the reaction Ir(C2H4)* → Ir* + C2H4* on Ir(111) precovered with 3.9 CO per nm² (1.03 nm² cell) was studied in harmonic transition-state theory on r2SCAN+rVV10//rev-vdW-DF2 (remark: the same calculation in rev-vdW-DF2 missed its lab check on clean surfaces' barriers; DFT didn't follow the whole path), where its log10 of the forward rate constant in s⁻¹ at 200 °C equals -2.7, its log10 of the forward rate constant in s⁻¹ at 300 °C equals -0.1, its log10 of the forward rate constant in s⁻¹ at 400 °C equals 1.7 and its log₁₀(k_−1/s⁻¹), reverse step, per site with θ = 1 for each reacting adsorbate, T = 300 °C equals 10.3.
the gas-phase DEA channel GaH₃(NH₃) + e⁻ → GaH₂(NH₃)⁻ (as loosely bound fragments) + H was studied in PBE0-D3(BJ)//ωB97X-D3(BJ) (remark: not checked against measurements), where its thermochemical threshold at 0 K equals 2.73 eV.